{"formula": "monoclinic TaVSi4", "sg": "P2, No. 3", "case": "+3% isotropic strain within the (001) plane", "xc": "r²SCAN", "DOS near EF (about ±0.4 eV) [states/eV per atom]": 0.385}
{"formula": "rhombohedral Mo6SbS8", "sg": "R-3, No. 148", "case": "+3% isotropic strain within the (0001) plane", "xc": "r²SCAN", "DOS near EF (about ±0.4 eV) [states/eV per atom]": 0.418, "strain energy [meV atom⁻¹]": 12.62, "average in-plane stress (tensile positive) [GPa]": 3.381}
{"formula": "WSiC2", "sg": "P63mc", "xc": "r²SCAN", "DOS near EF (about ±0.4 eV) [states/eV per atom]": 0.409}
{"formula": "hexagonal TaPI", "sg": "P-6m2, No. 187", "case": "sheared by +4.5% between the [11-20] and [1-100] axes", "xc": "PBE+D3(BJ)", "DOS near EF (about ±0.4 eV) [states/eV per atom]": 0.585, "strain energy [meV atom⁻¹]": 6.914, "τ [GPa]": 2.242}
{"formula": "cubic CuCo2S4", "sg": "Fd-3m, No. 227", "xc": "WC", "DOS near EF (about ±0.4 eV) [states/eV per atom]": 0.487}
{"formula": "orthorhombic WPO5", "sg": "Pnma, No. 62", "case": "uniaxially strained by -1% along [010]", "xc": "PBEsol", "remark": "doubtful", "DOS near EF (about ±0.4 eV) [states/eV per atom]": 0.369}
{"formula": "orthorhombic Co4NiSi10", "sg": "Immm, No. 71", "xc": "LDA", "DOS near EF (about ±0.4 eV) [states/eV per atom]": 0.296}
{"formula": "orthorhombic RuCuAl2", "sg": "Amm2, No. 38", "case": "-2% isotropic strain within the (001) plane", "xc": "PBEsol", "DOS near EF (about ±0.4 eV) [states/eV per atom]": 0.336, "strain energy [meV atom⁻¹]": 7.376, "average in-plane stress (tensile positive) [GPa]": -4.359}
{"formula": "MgNi2P", "sg": "Pnma", "case": "+1% uniaxial strain along [001]", "xc": "PBEsol", "DOS near EF (about ±0.4 eV) [states/eV per atom]": 0.382, "strain energy [meV atom⁻¹]": 0.538, "applied uniaxial stress (σ > 0 for tension) [GPa]": 1.276}
{"formula": "monoclinic WMo2N3", "sg": "C2/m, No. 12", "case": "50% unlike-species pairs, C2/m ordering", "xc": "r²SCAN", "DOS near EF (about ±0.4 eV) [states/eV per atom]": 0.444, "total energy minus that of the C2/m configuration in which 33% of pairs are unlike [meV atom⁻¹]": -0.746}
{"formula": "monoclinic Pt4S3Se3Te2", "sg": "Pm, No. 6", "xc": "PBE+D3(BJ)", "DOS near EF (about ±0.4 eV) [states/eV per atom]": 0.244}
{"formula": "trigonal TiMoS3Se", "sg": "P3m1, No. 156", "case": "-0.75% isotropic strain within the (0001) plane", "xc": "LDA", "DOS near EF (about ±0.4 eV) [states/eV per atom]": 0.305}
{"formula": "orthorhombic TaNb2N3", "sg": "Amm2, No. 38", "xc": "PBE", "DOS near EF (about ±0.4 eV) [states/eV per atom]": 0.198}
{"formula": "Ni5Ge3", "sg": "C2/c", "case": "-1% biaxial strain in the (100) plane", "xc": "optB86b-vdW", "DOS near EF (about ±0.4 eV) [states/eV per atom]": 0.520}
{"formula": "hexagonal Nb4Al3C6", "sg": "P6_3/mmc, No. 194", "case": "lattice fixed to that of Zr4Al3C6", "xc": "revTPSS", "DOS near EF (about ±0.4 eV) [states/eV per atom]": 0.249}
{"formula": "rhombohedral CaMn4O8", "sg": "R-3m, No. 166", "case": "+1% isotropic strain within the (0001) plane", "xc": "PBEsol", "DOS near EF (about ±0.4 eV) [states/eV per atom]": 0.410, "spin polarization near the Fermi level [%]": -97.20, "highest spin moment of any atom [μB]": 2.131, "strain energy [meV atom⁻¹]": 2.293, "average in-plane stress (tensile positive) [GPa]": 3.101}